ScInS<sub>2</sub> (P6<sub>3</sub>/mmc), (0001) plane strained biaxially by -4.5%
functional: PET-OMAD-S (machine-learned potential)
total energy per atom referenced to zero strain: 29.76 meV atom⁻¹
half-trace of the in-plane stress tensor (compression negative): -5.329 GPa

Ti<sub>4</sub>Ta<sub>4</sub>SiGe<sub>3</sub> (Amm2), (100) biaxial strain, ε<sub>∥</sub> = +2.4%, ε<sub>⊥</sub> = 0
functional: MACE-MPA-0 (machine-learned potential)
total energy per atom referenced to zero strain: 22.77 meV atom⁻¹
half-trace of the in-plane stress tensor (compression negative): 8.319 GPa

LaY<sub>2</sub>NC<sub>2</sub> (P-3m1), (0001) biaxial strain, ε<sub>∥</sub> = +2%, ε<sub>⊥</sub> = 0
functional: PET-OMAD-S (machine-learned potential)
total energy per atom referenced to zero strain: 11.88 meV atom⁻¹
half-trace of the in-plane stress tensor (compression negative): 5.480 GPa

chalcopyrite-type CuPN<sub>2</sub>, uniaxial strain ∥ [001]: -3.6%, transverse dimensions constant
functional: PET-OMat-S+D3(BJ) (machine-learned potential)
total energy per atom referenced to zero strain: 12.34 meV atom⁻¹
σ (uniaxial, tension positive): -11.89 GPa

Sr<sub>2</sub>CAs<sub>2</sub>ClBr (Cm), -0.5% axial strain in the [010] direction
functional: SevenNet-0+D3(BJ) (machine-learned potential)
remark: doubtful: it relaxed to a cell whose proportions differ from the given one's by over 8%
total energy per atom referenced to zero strain: -0.002 meV atom⁻¹
σ (uniaxial, tension positive): 0.012 GPa

Ga<sub>2</sub>Al<sub>2</sub>N<sub>3</sub>P (Cmm2), (001) biaxial strain, ε<sub>∥</sub> = +1.5%, ε<sub>⊥</sub> = 0
functional: MS0
total energy per atom referenced to zero strain: 6.258 meV atom⁻¹
half-trace of the in-plane stress tensor (compression negative): 4.969 GPa

VTiSiC<sub>3</sub> (P3m1), sheared by +2.4% between the [11-20] and [1-100] axes
functional: PET-OMAD-S (machine-learned potential)
total energy per atom referenced to zero strain: 1.942 meV atom⁻¹
shear stress: 2.262 GPa

Hf2N2S (Immm), -1.2% uniaxial strain along [010]
functional: r2SCAN meta-GGA
total energy per atom referenced to zero strain: 1.900 meV atom⁻¹
σ (uniaxial, tension positive): -3.001 GPa

zinc metavanadate (ZnV<sub>2</sub>O<sub>6</sub>) (C2), sheared by +5.4% between the [010] and [001] axes
functional: PET-MAD-S 1.6 (machine-learned potential)
remark: doubtful
total energy per atom referenced to zero strain: 4.300 meV atom⁻¹
shear stress: 1.880 GPa

chalcopyrite-type ZGP, (001) plane strained biaxially by +1.2%
functional: DFT (PBEsol)
total energy per atom referenced to zero strain: 1.974 meV atom⁻¹
half-trace of the in-plane stress tensor (compression negative): 1.539 GPa

Rb<sub>2</sub>AgRhH<sub>6</sub> (P-3m1), (0001) plane strained biaxially by -4.5%
functional: r²SCAN+D3(BJ)-ATM
total energy per atom referenced to zero strain: 11.25 meV atom⁻¹
half-trace of the in-plane stress tensor (compression negative): -2.790 GPa

TiWVC3 (P3m1), +1% biaxial strain in the (10-10) plane, other dimensions held
functional: PET-OMAD-S (machine-learned potential)
total energy per atom referenced to zero strain: 3.804 meV atom⁻¹
half-trace of the in-plane stress tensor (compression negative): 6.294 GPa

Ag<sub>2</sub>Cu<sub>2</sub>TiTe<sub>4</sub> (I-42m), (001) plane strained biaxially by -1.5%
functional: PET-MAD-S 1.6 (machine-learned potential)
total energy per atom referenced to zero strain: 2.246 meV atom⁻¹
half-trace of the in-plane stress tensor (compression negative): -0.911 GPa

AuIn<sub>3</sub>As<sub>2</sub>Te<sub>2</sub> (P-4m2), sheared by +6.75% between the [110] and [001] axes
functional: LC-ωPBE
total energy per atom referenced to zero strain: 15.50 meV atom⁻¹
shear stress: 2.534 GPa

ScAl3N4 (R3m), +1.5% biaxial strain in the (0001) plane
functional: vdW-DF
total energy per atom referenced to zero strain: 6.158 meV atom⁻¹
half-trace of the in-plane stress tensor (compression negative): 5.391 GPa

Sr<sub>2</sub>CN<sub>2</sub>F<sub>2</sub> (P-3m1), +0.5% axial strain in the [1-100] direction
functional: optB88-vdW
total energy per atom referenced to zero strain: 0.094 meV atom⁻¹
σ (uniaxial, tension positive): 0.359 GPa

InGaSSe (Cm), -2.25% biaxial strain in the (001) plane
functional: r²SCAN+D3(BJ)
total energy per atom referenced to zero strain: 5.806 meV atom⁻¹
half-trace of the in-plane stress tensor (compression negative): -1.753 GPa

Pb<sub>6</sub>CdSe<sub>7</sub> (I4/mmm), (110) plane strained biaxially by +1%
functional: GFN1-xTB (tight binding)
total energy per atom referenced to zero strain: 3.585 meV atom⁻¹
half-trace of the in-plane stress tensor (compression negative): 2.059 GPa

Ca<sub>3</sub>PBr<sub>3</sub> (Pm-3m), -1% axial strain in the [001] direction
functional: PET-OMat-S (machine-learned potential)
total energy per atom referenced to zero strain: 0.775 meV atom⁻¹
σ (uniaxial, tension positive): -0.858 GPa

nickel(II) orthosilicate (Ni<sub>2</sub>SiO<sub>4</sub>) (Fd-3m), (110) plane strained biaxially by +1.6%
functional: rigid-ion Morse (force field)
total energy per atom referenced to zero strain: 5.676 meV atom⁻¹
half-trace of the in-plane stress tensor (compression negative): 5.878 GPa

rock-salt CaTe (Fm-3m), -2.4% biaxial strain in the (001) plane
functional: PET-OMat-S (machine-learned potential)
total energy per atom referenced to zero strain: 11.98 meV atom⁻¹
half-trace of the in-plane stress tensor (compression negative): -2.564 GPa

B<sub>2</sub>PSb (R3m), (11-20) biaxial strain, ε<sub>∥</sub> = +4.5%, ε<sub>⊥</sub> = 0
functional: PBEsol+D3
total energy per atom referenced to zero strain: 56.98 meV atom⁻¹
half-trace of the in-plane stress tensor (compression negative): 12.36 GPa

TiSiC<sub>2</sub> (R3m), -0.5% axial strain in the [0001] direction
functional: WC
total energy per atom referenced to zero strain: 0.303 meV atom⁻¹
σ (uniaxial, tension positive): -1.648 GPa

Y<sub>2</sub>BiO<sub>2</sub> (I4/mmm), uniaxial strain ∥ [100]: +4.5%, transverse dimensions constant
functional: r²SCAN+SOC
remark: doubtful
total energy per atom referenced to zero strain: 14.93 meV atom⁻¹